Simulation summary

We ran r2SCAN on FeCoAs2 (Pmn21, no. 31) and found that its shear modulus is 91 GPa and its Young's modulus is 220 GPa.

When Fe3Co2 (R-3m, no. 166) is calculated with time-dependent r²SCAN, the main peak of electron energy loss by TDDFT is 25.5 eV.

When InGaAl5Sb6As (P1) is calculated with TASK, the theoretical excess of the least direct gap over the band gap in TASK is 0.29 eV.

When the (120) surface of β-BiFeO3 (Pnma) is calculated with r²SCAN+U, the surface energy is 0.75 J/m2.